Formula, Case, Theory, Remark, O 1s XPS binding energy shift (initial-state approximation) referenced to the mean of all O sites in the defect-free film [eV], Initial-state O 1s core-level binding energy shift relative to the same atom in the defect-free structure [eV]
amorphous Ga-Zn oxide (Ga:Zn = 2:1), "O atom (bonded to 2 Ga and 1 Zn; 3.63 Å from the defect) at an O vacancy holding one H (charge -1; as H on metal; the missing O was bonded to 3 Ga; nearest metals Ga at 1.7 Å, Ga at 1.8 Å, Ga at 2.2 Å, Zn at 2.9 Å and Ga at 3.1 Å)", DFT (r2SCAN), "not checked against measurements; a learned potential made the glass; metals trap two of the electrons; without the cell's charged background, about 0.2 eV higher per unit of positive charge; with the core hole its sign may differ", 0.06, 0.04
amorphous ternary oxide containing indium and zinc in a mole ratio of 1 to 1, "O atom (of a hydroxyl; neighbours Zn at 2.00 Å (which has 4 O), In at 2.20 Å (5 O), In at 2.22 Å (5 O); H at 1.009 Å; 1.01 Å from the defect) at an O vacancy holding two H (charge +2; as one H on metal and a hydroxyl; the missing O was bonded to 2 In and 2 Zn; nearest metals Zn at 1.9 Å, In at 2.1 Å, Zn at 2.6 Å, In at 3.0 Å and In at 3.6 Å)", DFT (r2SCAN), "not checked against measurements; a learned potential made the glass; without the cell's charged background, about 0.2 eV higher per unit of positive charge; with the core hole its sign may differ", 0.94, 1.30
InGaZnO4 in the amorphous phase, "O atom (bonded to 3 In; 2.93 Å from the defect) at an O vacancy with one H 4.0 Å away (charge -1; as H on metal; the missing O was bonded to 1 In, 1 Ga and 1 Zn; the metals nearest to the vacant site are Ga at 1.4 Å, In at 1.7 Å, Zn at 2.2 Å, Zn at 3.3 Å and In at 3.5 Å)", DFT (r2SCAN), "not checked against measurements; a learned potential made the glass; metals trap two of the electrons, and in HSE06 such forms are almost never as stable as charge +1; without the cell's charged background, about 0.2 eV higher per unit of positive charge; with the core hole its sign may differ", -0.36, 0.03
amorphous In-Ga-Zn oxide (In:Ga:Zn = 5:1:6), "O atom (bonded to 1 In and 3 Zn; 3.92 Å from the defect) at an O vacancy holding two H (charge +2; as one H on metal and a hydroxyl; the missing O was bonded to 4 Zn; nearest metals Zn at 1.9 Å, Zn at 1.9 Å, Zn at 2.0 Å, Zn at 2.0 Å and Ga at 3.6 Å)", DFT (r2SCAN), "not checked against measurements; a learned potential made the glass; without the cell's charged background, about 0.2 eV higher per unit of positive charge; with the core hole its sign may differ", 0.13, 0.08
amorphous ternary oxide containing indium and gallium in a mole ratio of 1 to 2, "O atom (bonded to 2 In and 1 Ga; to 2 In and 2 Ga without the defect; 3.32 Å from the defect) at an O vacancy (charge +2; the missing O was bonded to 1 In and 2 Ga; nearest metals Ga at 2.1 Å, Ga at 2.2 Å, In at 2.9 Å, In at 3.3 Å and Ga at 3.4 Å)", DFT (r2SCAN), "not checked against measurements; a learned potential made the glass; without the cell's charged background, about 0.2 eV higher per unit of positive charge; with the core hole its sign may differ", -0.04, -0.17
amorphous In-Ga-Zn oxide (In:Ga:Zn = 2:1:1), "O atom (bonded to 3 In and 1 Zn; 3.27 Å from the defect) at an O vacancy with one H 2.9 Å away (charge -1; as H on metal; the missing O was bonded to 2 In, 1 Ga and 1 Zn; the metals nearest to the vacant site are Ga at 1.6 Å, In at 1.9 Å, Zn at 2.3 Å, In at 2.3 Å and Zn at 3.0 Å)", DFT (r2SCAN), "not checked against measurements; a learned potential made the glass; it may ionize in a larger cell; metals trap two of the electrons, and in HSE06 such forms are almost never as stable as charge +1; without the cell's charged background, about 0.2 eV higher per unit of positive charge; with the core hole its sign may differ", 0.06, -0.04
amorphous ternary oxide containing gallium and zinc in a mole ratio of 1 to 1, "O atom (bonded to 2 Ga and 2 Zn; 3.46 Å from the defect) at an O vacancy holding one H (charge -1; as H on metal; the missing O was bonded to 2 Ga and 2 Zn; nearest metals Ga at 1.7 Å, Zn at 2.1 Å, Ga at 2.3 Å, Zn at 2.4 Å and Zn at 2.8 Å)", DFT (r2SCAN), "not checked against measurements; a learned potential made the glass; it may ionize in a larger cell; metals trap two of the electrons; without the cell's charged background, about 0.2 eV higher per unit of positive charge; with the core hole its sign may differ", 0.21, -0.39
"amorphous mixed oxide of indium, gallium and zinc in the atomic proportions 4:1:1", "O atom (bonded to 2 In, 1 Ga and 1 Zn; 3.04 Å from the defect) at an O vacancy with one H 3.6 Å away (charge -1; as H on metal; the missing O was bonded to 2 In, 1 Ga and 1 Zn; the metals nearest to the vacant site are Zn at 1.8 Å, In at 1.8 Å, Zn at 2.5 Å, In at 2.7 Å and In at 3.5 Å)", DFT (r2SCAN), "not checked against measurements; a learned potential made the glass; it may ionize in a larger cell; metals trap two of the electrons, and in HSE06 such forms are almost never as stable as charge +1; without the cell's charged background, about 0.2 eV higher per unit of positive charge; with the core hole its sign may differ", 0.49, 0.22
amorphous ternary oxide containing indium and gallium in a mole ratio of 2 to 1, "O atom (bonded to 1 In and 2 Ga; 2.76 Å from the defect) at an O vacancy (charge +2; the missing O was bonded to 2 In and 1 Ga; nearest metals Ga at 2.0 Å, In at 2.3 Å, In at 2.5 Å, Ga at 2.7 Å and In at 3.0 Å)", DFT (r2SCAN), "not checked against measurements; a learned potential made the glass; without the cell's charged background, about 0.2 eV higher per unit of positive charge; with the core hole its sign may differ", -0.39, 0.07
amorphous In-Ga-Zn oxide (In:Ga:Zn = 2:3:1), "O atom (bonded to 1 In and 2 Ga; 3.87 Å from the defect) at interstitial H (charge -1; as H on metal; nearest metals In at 1.9 Å, In at 1.9 Å, In at 2.8 Å, Ga at 3.0 Å and Ga at 3.1 Å)", DFT (r2SCAN), "not checked against measurements; a learned potential made the glass; usually not the lowest form at this charge; includes a lasting rearrangement of the glass; without the cell's charged background, about 0.2 eV higher per unit of positive charge; with the core hole its sign may differ", 0.40, 0.03
amorphous ternary oxide containing indium and gallium in a mole ratio of 1 to 1, "O atom (bonded to 3 In and 1 Ga; 3.77 Å from the defect) at interstitial H (charge -1; as H on metal; nearest metals Ga at 1.7 Å, In at 1.9 Å, Ga at 2.9 Å, Ga at 3.0 Å and In at 3.5 Å)", DFT (r2SCAN), "not checked against measurements; a learned potential made the glass; usually not the lowest form at this charge; without the cell's charged background, about 0.2 eV higher per unit of positive charge; with the core hole its sign may differ", 0.35, -0.17
"amorphous mixed oxide of indium, gallium and zinc in the atomic proportions 1:4:1", "O atom (bonded to 1 In and 2 Ga; 2.73 Å from the defect) at interstitial H (charge +1; as a hydroxyl; nearest metals Ga at 2.3 Å, In at 2.5 Å, In at 2.5 Å, Ga at 2.6 Å and Ga at 2.8 Å)", DFT (r2SCAN), "not checked against measurements; a learned potential made the glass; without the cell's charged background, about 0.2 eV higher per unit of positive charge; with the core hole its sign may differ", 0.53, 0.33
"amorphous mixed oxide of indium, gallium and zinc in the atomic proportions 3:2:1", "O atom (neighbours Ga at 1.88 Å (which has 4 O), Zn at 1.95 Å (4 O), In at 2.24 Å (5 O); 3.81 Å from the defect) at an O vacancy holding one H (charge -1; as H on metal; the missing O was bonded to 4 In; nearest metals In at 1.9 Å, In at 2.1 Å, In at 2.4 Å, In at 2.9 Å and Ga at 3.5 Å)", DFT (r2SCAN), "not checked against measurements; a learned potential made the glass; it may ionize in a larger cell; metals trap two of the electrons, and in HSE06 such forms are almost never as stable as charge +1; without the cell's charged background, about 0.2 eV higher per unit of positive charge; with the core hole its sign may differ", -0.17, -0.52
"amorphous mixed oxide of indium, gallium and zinc in the atomic proportions 2:2:1", "O atom (bonded to 2 In and 1 Ga; 3.92 Å from the defect) at interstitial H (charge -1; as a hydroxyl; nearest metals In at 2.6 Å, Ga at 2.7 Å, In at 2.8 Å, Ga at 2.8 Å and In at 2.8 Å)", DFT (r2SCAN), "not checked against measurements; a learned potential made the glass; metals trap two of the electrons, and in HSE06 such forms are almost never as stable as charge +1; includes a lasting rearrangement of the glass; without the cell's charged background, about 0.2 eV higher per unit of positive charge; with the core hole its sign may differ", -0.33, -0.08
amorphous ternary oxide containing indium and gallium in a mole ratio of 3 to 1, "O atom (bonded to 3 In; 2.92 Å from the defect) at an O vacancy holding one H (charge +1; as H on metal; the missing O was bonded to 3 In and 1 Ga; nearest metals In at 2.0 Å, In at 2.4 Å, Ga at 2.5 Å, In at 2.6 Å and In at 2.8 Å)", DFT (r2SCAN), "not checked against measurements; a learned potential made the glass; includes a lasting rearrangement of the glass; without the cell's charged background, about 0.2 eV higher per unit of positive charge; with the core hole its sign may differ", -0.35, 0.21
amorphous ternary oxide containing indium and gallium in a mole ratio of 1 to 5, "O atom (bonded to 1 In and 2 Ga; 3.33 Å from the defect) at an O vacancy (charge +2; the missing O was bonded to 1 In and 2 Ga; nearest metals In at 1.9 Å, Ga at 2.0 Å, Ga at 2.6 Å, Ga at 2.7 Å and In at 3.3 Å)", DFT (r2SCAN), "not checked against measurements; a learned potential made the glass; includes a lasting rearrangement of the glass; without the cell's charged background, about 0.2 eV higher per unit of positive charge; with the core hole its sign may differ", -0.08, 0.17
"amorphous mixed oxide of indium, gallium and zinc in the atomic proportions 3:1:1", "O atom (bonded to 1 In, 1 Ga and 1 Zn; to 2 In, 1 Ga and 1 Zn without the defect; 3.37 Å from the defect) at an O vacancy holding two H (charge 0; as two H on metals; the missing O was bonded to 4 In; nearest metals In at 2.1 Å, In at 2.2 Å, In at 2.4 Å, In at 2.6 Å and In at 3.8 Å)", DFT (r2SCAN), not checked against measurements; a learned potential made the glass; the structure isn't a minimum in HSE06; with the core hole its sign may differ, -0.23, -0.07
"amorphous mixed oxide of indium, gallium and zinc in the atomic proportions 1:3:6", "O atom (bonded to 1 In and 2 Zn; 2.89 Å from the defect) at interstitial H (charge +1; as a hydroxyl; nearest metals Zn at 2.3 Å, Zn at 2.4 Å, Zn at 2.8 Å, Zn at 2.9 Å and In at 2.9 Å)", DFT (r2SCAN), "not checked against measurements; a learned potential made the glass; without the cell's charged background, about 0.2 eV higher per unit of positive charge; with the core hole its sign may differ", -0.46, 0.09
"amorphous mixed oxide of indium, gallium and zinc in the atomic proportions 1:2:1", "O atom (bonded to 1 In, 1 Ga and 1 Zn; 3.11 Å from the defect) at an O vacancy (charge 0; the missing O was bonded to 2 In and 1 Ga; nearest metals Zn at 1.5 Å, Ga at 1.8 Å, In at 2.2 Å, In at 2.4 Å and In at 3.7 Å)", DFT (r2SCAN), not checked against measurements; a learned potential made the glass; with the core hole its sign may differ, -0.22, 0.11
"amorphous mixed oxide of indium, gallium and zinc in the atomic proportions 10:1:1", "O atom (bonded to 3 In and 1 Zn; 3.01 Å from the defect) at an O vacancy (charge +2; the missing O was bonded to 2 In and 2 Zn; nearest metals Zn at 2.2 Å, In at 2.3 Å, In at 2.5 Å, Zn at 2.5 Å and In at 3.4 Å)", DFT (r2SCAN), "not checked against measurements; a learned potential made the glass; without the cell's charged background, about 0.2 eV higher per unit of positive charge; with the core hole its sign may differ", 0.57, 0.17
amorphous ternary oxide containing gallium and zinc in a mole ratio of 5 to 1, "O atom (bonded to 2 Ga; to 3 Ga without the defect; 1.48 Å from the defect) at interstitial H (charge -1; as a hydroxyl; nearest metals Ga at 2.4 Å, Zn at 2.5 Å, Zn at 2.5 Å, Ga at 2.6 Å and Ga at 2.7 Å)", DFT (r2SCAN), "not checked against measurements; a learned potential made the glass; metals trap two of the electrons; includes a lasting rearrangement of the glass; without the cell's charged background, about 0.2 eV higher per unit of positive charge; with the core hole its sign may differ", -0.10, 0.00
amorphous In2O3, "O atom (bonded to 4 In; 2.34 Å from the defect) at interstitial H (charge -1; as a hydroxyl; nearest metals In at 2.6 Å, In at 2.7 Å, In at 2.8 Å, In at 2.8 Å and In at 2.9 Å)", DFT (r2SCAN), "not checked against measurements; a learned potential made the glass; metals trap two of the electrons, and in HSE06 such forms are almost never as stable as charge +1; includes a lasting rearrangement of the glass; without the cell's charged background, about 0.2 eV higher per unit of positive charge; with the core hole its sign may differ", -0.11, -0.18
"amorphous mixed oxide of indium, gallium and zinc in the atomic proportions 2:1:2", "O atom (bonded to 2 In and 1 Ga; 3.27 Å from the defect) at an O vacancy with one H 2.2 Å away (charge -1; as H on metal; the missing O was bonded to 1 In and 3 Zn; the metals nearest to the vacant site are Zn at 1.5 Å, In at 1.9 Å, Zn at 2.4 Å, Zn at 2.5 Å and Zn at 3.7 Å)", DFT (r2SCAN), "not checked against measurements; a learned potential made the glass; metals trap two of the electrons, and in HSE06 such forms are almost never as stable as charge +1; without the cell's charged background, about 0.2 eV higher per unit of positive charge; with the core hole its sign may differ", -0.20, -0.04
"amorphous mixed oxide of indium, gallium and zinc in the atomic proportions 3:1:2", "O atom (bonded to 2 In and 2 Zn; 3.54 Å from the defect) at an O vacancy (charge 0; the missing O was bonded to 3 In; nearest metals In at 1.9 Å, In at 1.9 Å, In at 2.3 Å, Zn at 3.5 Å and Zn at 3.5 Å)", DFT (r2SCAN), not checked against measurements; a learned potential made the glass; with the core hole its sign may differ, -0.17, -0.08